Computed values

According to PBE+D3, the (11-20) surface of ordered Mg0.25Zn0.75O (space group #156) (6.5 Å film) has an ionisation energy of 5.95 eV. According to DFT-PBE, the (010) surface of VCrH (vanadium chromium hydride) (space group #8) (7.2 Å film) (remark: doubtful) has a work function φ of 3.87 eV.